Simulation summary

With DFT-r2SCAN, we obtain for an O dangling bond (backed by one Si) near the interface of SiO2 on the polar faces of 4H-SiC (3.3 Å into the amorphous SiO2 from interface 1, the Si face, (0001), of 4H-SiC against SiO2, total charge +1, reaction: among the atoms of O-H + H on an anion, a step that breaks Si-C, O-H and O-H and forms C-H and O-H) (remark: one path at one site in one model; an end point may not be fully relaxed; the path dips below its end; the same calculation in HSE06 missed its lab check) a final-state energy vs. isolated neutral dangling bond + H2(g) + hole at the VBM of 4H-SiC of -4.97 eV.

Calculations on an O atom (bonded to H and C, and to W of the surface) of intact adsorbed CF3COOH on pristine tungsten (110) substrate (θ = 0.88 nm⁻²) with PBEsol ΔSCF on r2SCAN+rVV10 geometries (remark: its lab check passed, but had no case like this) yield a BE(O 1s) relative to the Fermi edge with single-line experimental calibration of 533.59 eV.

Calculations on a free-standing 0.45 nm thick (0001) film of Re in P63/mmc (2 atomic layers, 300 K, current along [1-100]) with PBEsol + non-self-consistent spin-orbit coupling on rescaled r2SCAN geometries (remark: not checked against measurements) yield a width-normalized ballistic conductance at ΔEF = -0.2 eV of 7.32 G₀/nm, a width-normalized ballistic conductance at ΔEF = -0.1 eV of 7.12 G₀/nm, a width-normalized ballistic conductance at ΔEF = +0.1 eV of 8.77 G₀/nm and a width-normalized ballistic conductance at ΔEF = +0.2 eV of 8.03 G₀/nm.

With DFT-r2SCAN, we obtain for α-Ga2O3 (R-3c) with In on 3.12% of the Ga sites (1.3×10²¹ cm⁻³) (periodic array of neutral dopants, at the undoped r2SCAN lattice, no spin-orbit coupling) (remark: not checked against measurements) a doping-induced valence band edge shift (aligned at the host cores) of -0.002 eV, a VBM spectral weight of 98 %, an In-projected weight of the valence-band edge of 1.9 %, a host-core-aligned shift of the conduction band minimum (CBM) with doping of 0.007 eV, a retained spectral weight at the conduction band minimum (CBM) of 100 % and an In character at the bottom of the conduction band of 2.9 %.

With RPBE, we obtain for H diffusion in bulk Cu (remark: the same calculation in r2SCAN missed its lab check) an Ea (diffusion, incl. any defect formation) of 0.31 eV.

Calculations on the wet-etch step in which aqueous F⁻ breaks the Si-O bond of the SiO2 cluster model Si(OH)2F-OSi(OH)3 (microsolvated with 1 extra H2O, 1 mol·L⁻¹ etchant, associative (via adduct)) with ωB97M-V/SMD//B3LYP-D4 (remark: this method missed its lab check; with so few waters the separated reactants lie too high, so the etchant seems too reactive) yield a Gibbs free energy of the reactant complex relative to the separated reactants at 25 °C of -39.7 kJ/mol, a ΔG‡(TS1) vs. separated reactants (Si–F formation, 25 °C) of -25.0 kJ/mol, a ΔG(separated reactants → intermediate adduct) at 25 °C of -48.4 kJ/mol, a Gibbs free energy of TS2 (Si–O bond cleavage) relative to the separated reactants at 25 °C of 18.4 kJ/mol and a Gibbs free energy of the product complex relative to the separated reactants at 25 °C of -42.6 kJ/mol.

Calculations on Sc impurity at the bcc-Mo Σ13(431)[-111] STGB (one solute per 1.01 nm² of GB, occupying the most loosely packed Mo site) with DFT-r2SCAN (remark: this method missed its lab check) yield an E_seg relative to a substitutional site in bulk Mo (negative if bound) of -0.73 eV.

With harmonic transition-state theory on RPBE//rev-vdW-DF2, we obtain for the elementary step NH3* → NH2* + H* on F-covered Rh(111) with 11.9 preadsorbed F atoms per nm² (cell cross-section 1.01 nm^2) (remark: any barrier to entering the layer is left out) a log10(reaction probability per collision from the gas) at 300 °C, site blocking by the layer ignored of -15.7.

Calculations on the gas-phase dissociative electron attachment e⁻ + AcOtBu → (CH3)3COCO + CH3⁻ (parent molecule: tert-butyl acetate) with CCSD(T)//ωB97X-D3(BJ) (remark: not checked against measurements) yield a 0 K thermochemical limit for the reaction of 3.87 eV.

Calculations on a Zn atom (with a share of the trapped electrons; neighbours O at 1.88, 2.04 and 2.27 Å; nearest metal In at 2.80 Å; 1.6 Å from the defect) at an O vacancy with one H 2.6 Å away (charge -1; as H on metal; the missing O was bonded to 2 In and 2 Zn; the metals nearest to the vacant site are Zn at 1.6 Å, In at 1.9 Å, In at 2.1 Å, Zn at 2.5 Å and Zn at 3.5 Å) in a-InGaZnO (In:Ga:Zn = 2:1:1) with HSE06 on r2SCAN geometries (remark: such values missed their lab check; a learned potential made the glass; metals trap two of the electrons, and in HSE06 such forms are almost never as stable as charge +1; the sign means little, as η is near 1) yield a ⁶⁷Zn NMR quadrupolar coupling parameter C_Q of 26.8 MHz and an EFG tensor asymmetry of 0.95.

Calculations on H3O⁺-assisted acid hydrolysis of the Ge-Ge σ bond in GeH(OH)2-GeH3 in water (cluster model of germanium) (adduct-free direct pathway, 1 M etchant, 3 added explicit waters) with ωB97M-V/SMD//B3LYP-D4 (remark: this method missed its lab check; in ωB97M-V/SMD it lies below a neighboring minimum, so is no barrier from that side; probably too high, as the hydronium must stay beside the bond) yield a ΔG‡ of TS2 (2 H transfers) measured from the separated reactants at 25 °C of 175.7 kJ/mol.

With HSE06 on r2SCAN geometries, we obtain for a Ga atom (bonded to 5 O at 1.89 to 2.05 Å) in amorphous InGaO_x (In/Ga = 1/2) (pristine, quenched model 5) (remark: such values missed their lab check; a learned potential made the glass; the sign means little, as η is near 1) a C_Q (e²qQ/h) of ⁷¹Ga of -19.5 MHz.